Computed values

| compound | case | functional | remark | Hf 4f7/2 BE (vs. E_vac of the adsorbate-free surface, one-point calibration to experiment) [eV] |
|---|---|---|---|---|
| monoclinic HfO2(-111) hydroxylated to 2.3 bridged and 2.3 terminal OH groups/nm² | surface Hf atom (bonded to 6 O, and to Cl of the adsorbate; 1.6 Å below the adsorbate-free surface's top heavy atom; one of 3 alike) beside reacted SiCl4 (split into Cl3Si (on Hf and O) and Cl (on Hf)), at a coverage of 0.76/nm² | HSE06 ΔSCF on r2SCAN+rVV10 geometries | its lab check passed, but had no case like this; its calibration, in a metal, may not carry over; other products may be lower; less sure for a transition metal in a compound | 21.66 |